First-principles data

When a N2 S2 Si1 V2(11-20) slab [P-6m2, No. 187] (6.0 Å thick layer) is calculated with r²SCAN, the electron affinity is 5.5 eV.
We ran HSE on a (110)-oriented film of Al2 Ni1 Pt1 (ca. 8 Å thick, outermost aluminum exchanged for gallium) and found that its work function is 4.8 eV.
We ran HSE12+SOC on a Cd2 S2 Te1 Zn1(010) slab [Imm2, No. 44] (4.2 Å thick layer) and found that its computed smallest direct gap is 2.421 eV.
We ran MGGAC on an atomically thin sheet of Ni1 S1 Te1 [P3m1, No. 156] (4-layer stack) (remark: doubtful) and found that its work function is 4.7 eV.